{"formula": "orthorhombic CsCuBr3", "sg": "C2221", "case": "(110) slab, top layer Cs, then Br", "xc": "r²SCAN+rVV10", "specific surface energy [J/m²]": 0.25}
{"formula": "tetragonal TaTe4", "sg": "P4/ncc", "case": "(100) slab, top layer 2 Te, then Te", "xc": "r²SCAN+rVV10", "specific surface energy [J/m²]": 0.35}
{"formula": "cubic BaIrP", "sg": "P213", "case": "(100) slab, top layer Ir, then Ba", "xc": "r2SCAN", "specific surface energy [J/m²]": 1.03}
{"formula": "monoclinic CuSn2Sb3", "sg": "Cc", "case": "(010) slab, top layer Sn, then Sb", "xc": "r²SCAN+rVV10", "specific surface energy [J/m²]": 0.78}
{"formula": "triclinic SrCuO2(O2)", "sg": "P-1", "case": "(011) slab, top layer O, then SrO", "xc": "r2SCAN", "specific surface energy [J/m²]": 0.38}
{"formula": "ullmannite-type IrSbSe", "case": "(100) slab, top layer SbSe, then 2 Ir", "xc": "r2SCAN", "specific surface energy [J/m²]": 1.19}
{"formula": "cubic NpBe13", "sg": "Fm-3c", "case": "(100) slab, top layer a half-occupied layer of Np, then 2 Be", "xc": "r2SCAN", "specific surface energy [J/m²]": 2.27}
{"formula": "rhombohedral Zr3C", "sg": "R-3m", "case": "(10-11) slab, top layer a half-occupied layer of Zr, then Zr and C", "xc": "r2SCAN", "specific surface energy [J/m²]": 1.90}
{"formula": "monoclinic Pt3Si", "case": "(110) slab, top layer Pt, then Pt2Si", "xc": "r2SCAN", "specific surface energy [J/m²]": 1.50}
{"formula": "tetragonal GaAlSb2", "sg": "P-4m2", "case": "(112) slab, top layer GaAlSb2, then GaAlSb2", "xc": "r²SCAN+rVV10", "specific surface energy [J/m²]": 0.73}
{"formula": "trigonal Zn4Ta2O9", "sg": "P-3c1", "case": "(0001) slab, top layer Zn, then 3 O", "xc": "r2SCAN", "specific surface energy [J/m²]": 0.80}
{"formula": "hexagonal IrSb", "sg": "P63/mmc", "case": "(0001) slab, top layer a half-occupied layer of Sb, then Ir", "xc": "r2SCAN", "specific surface energy [J/m²]": 1.69}
{"formula": "orthorhombic WMo3", "sg": "Cmcm", "case": "(001) slab, top layer WMo3, then WMo3", "xc": "r2SCAN", "specific surface energy [J/m²]": 3.15}
{"formula": "ZnScInSe3", "sg": "Cmcm", "case": "(041) surface, ending in half a plane of ScSe4 over In", "xc": "r²SCAN+rVV10", "specific surface energy [J/m²]": 0.53}
{"formula": "BaPd2O3", "sg": "I41/amd", "case": "(101) surface, ending in half a plane of Pd over BaO", "xc": "r2SCAN", "specific surface energy [J/m²]": 1.25}
{"formula": "hexagonal Ba(BF4)3", "sg": "P63/m", "case": "(11-20) slab, top layer F, then 2 F, a half-occupied layer of B, F, 2 F, BF2 and BF", "xc": "r2SCAN", "remark": "The work function lies outside the usual range, so it may be wrong", "specific surface energy [J/m²]": 0.08}
{"formula": "orthorhombic Rb2SnAs2", "sg": "Ibam", "case": "(010) slab, top layer Rb, then As", "xc": "r²SCAN+rVV10", "specific surface energy [J/m²]": 0.24}
{"formula": "triclinic Ba2CuTeO6", "sg": "P-1", "case": "(111) slab, top layer Ba, then O", "xc": "r2SCAN", "specific surface energy [J/m²]": 0.78}
{"formula": "FeSi-type RuSi", "case": "(100) slab, top layer Ru, then Si", "xc": "r2SCAN", "specific surface energy [J/m²]": 2.28}
{"formula": "trigonal BiTiTaO6", "sg": "P-31c", "case": "(10-10) slab, top layer Ti (out of TiTa), then a half-occupied layer of O, a half-occupied layer of O, Ta (out of TiTa) and Bi2O4", "xc": "r2SCAN", "specific surface energy [J/m²]": 0.95}
{"formula": "tetragonal ErTiGe", "sg": "P4/nmm", "case": "(101) slab, top layer a half-occupied layer of Ge, then Ti", "xc": "r2SCAN", "specific surface energy [J/m²]": 1.76}
{"formula": "tetragonal Ca5Zn3", "sg": "I4/mcm", "case": "(101) slab, top layer a half-occupied layer of Ca, then Ca and Zn", "xc": "r2SCAN", "specific surface energy [J/m²]": 0.69}
{"formula": "cubic BaCuSi", "sg": "P213", "case": "(110) slab, top layer a half-occupied layer of Ba, then BaCuSi", "xc": "r2SCAN", "specific surface energy [J/m²]": 0.72}
{"formula": "Ca2B2O5", "sg": "P212121", "case": "(100) surface, ending in CaO (out of Ca2BO4) over CaBO3 (out of Ca2BO4) and B", "xc": "r2SCAN", "specific surface energy [J/m²]": 0.81}